First-principles data

Compound & Symmetry & System & Method & Theoretical band gap [eV] \\
\hline
Li$_{2}$NaSb & R3m, no. 160 & - & DFT (LDA) & 0.52 \\
Pt$_{3}$HfS$_{3}$Se$_{5}$ & Pm, no. 6 & - & HSE06+D3(BJ) & 0.80 \\
Sr$_{6}$S$_{5}$Se & C2/m, no. 12 & - & DFT-HSE06 & 3.30 \\
barium monoferrite (Fe$_{2}$BaS$_{4}$) & I4/m, no. 87 & - & DFT-PBEsol & 0.28 \\
Cd2Zn3STe4 & R3m & - & HISS & 1.40 \\
Ti$_{2}$O & P4$_{2}$/mnm, no. 136 & - & DFT-HSE06 & 0.00 \\
NaHSe & P2$_{1}$/m, no. 11 & - & DD-RSH-CAM & 4.47 \\
Nb$_{2}$TiBaO$_{8}$ & P-3m1, no. 164 & uniaxial strain ε = +3% along [11-20] & DFT-HSE06 & 4.49 \\